Simulation summary

SevenNet-0 (machine-learned potential) gives the (110) surface of zinc blende CdSe (space group No. 216) (6.5 Å thick layer) an E_surf of 0.29 J m-2. PBE gives the (010) surface of NbTiSi4 (space group No. 38) (7.0 Å thick layer) (remark: doubtful: it includes the strain energy of another functional's geometry) an E_surf of 1.82 J m-2. revPBE gives the (11-20) surface of In2NAs (space group No. 156) (5.8 Å thick layer) (remark: doubtful: it includes the strain energy of another functional's geometry) an E_surf of 0.27 J m-2. MEAM (force field) gives the (001) surface of Ni3Pt (space group No. 12) (8.5 Å thick layer) an E_surf of 1.70 J m-2. PET-OMat-S (machine-learned potential) gives the (11-20) surface of delafossite PdCoO2 (space group R-3m) (8.4 Å film) an E_surf of 1.24 J m-2. PBE gives the (11-20) surface of NiCoSi4 (space group No. 166) (5.7 Å thick layer) (remark: doubtful: it includes the strain energy of another functional's geometry) an E_surf of 1.56 J m-2. PBE gives the (110) surface of CdMgSe2 (space group No. 122) (12.7 Å thick layer) (remark: doubtful: it includes the strain energy of another functional's geometry) an E_surf of 0.40 J m-2. r2SCAN predicts that the (110) surface of TlMg2Ba (space group No. 225) (8.1 Å thick layer) (remark: doubtful: it includes the strain energy of another functional's geometry) has an E_surf of 0.44 J m-2. LDA predicts that the (100) surface of tetragonal HfO2 (7.1 Å thick layer) (remark: doubtful: it includes the strain energy of another functional's geometry) has an E_surf of 1.44 J m-2. PBEsol gives the (11-20) surface of MoHfN2 (space group No. 187) (7.3 Å thick layer) (remark: doubtful: it includes the strain energy of another functional's geometry) an E_surf of 1.46 J m-2. PBEsol predicts that the (11-20) surface of NbTaC (space group No. 156) (7.8 Å thick layer) has an E_surf of 3.53 J m-2. PBE predicts that the (111) surface of Au3Li (space group Pm-3m) (9.2 Å film) (remark: doubtful: it includes the strain energy of another functional's geometry) has an E_surf of 0.80 J m-2. PET-MAD-S 1.6 (machine-learned potential) predicts that the (001) surface of B20 AlPt (space group No. 198) (4.9 Å thick layer) has an E_surf of 1.54 J m-2. PET-OMat-S (machine-learned potential) predicts that the (100) surface of Nb2Mo3 (space group C2/m) (13.0 Å film) has an E_surf of 2.79 J m-2. PBE gives the (100) surface of MgNa4Te2Cl2 (space group No. 139) (8.8 Å thick layer) an E_surf of 0.16 J m-2. WC predicts that the (010) surface of alpha-PbO2-type GeO2 (5.4 Å thick layer) (remark: doubtful: it includes the strain energy of another functional's geometry) has an E_surf of 1.63 J m-2.